| Compound | Symmetry | Method | Formation energy per atom [eV atom⁻¹] |
|---|---|---|---|
| LaPaTiN3 | Imm2 | r²SCAN | -1.64 |